First-principles data

Formula & Case & Method & Remark & Surface segregation energy from the 6th atomic layer, negative if favorable [eV] & Segregation energy from the sixth atomic layer to the second atomic layer, negative if favourable [eV] & 6th-to-3rd-layer segregation energy, negative when segregation is favoured [eV] & Segregation energy from the sixth to the fourth atomic layer, negative if favourable [eV] \\
\hline
InAs(110) surface without adsorbates & neutral Se atom on As's site, 1.57 nm² surface cell & RPBE//r²SCAN+rVV10 & r2SCAN+rVV10 missed its lab check; may include the trapping of the dopant's carrier & -0.36 & -0.05 & 0.06 & 0.00 \\
InP(110) surface without adsorbates & neutral Ge atom on In's site, 1.47 nm² surface cell & r²SCAN+rVV10 & this method missed its lab check; may include the trapping of the dopant's carrier & -0.72 & -0.28 & -0.13 & -0.01 \\
clean InSb(110) & neutral Sn atom on In's site, 1.80 nm² cell & r²SCAN+rVV10 & this method missed its lab check & -0.54 & -0.10 & -0.09 & -0.01 \\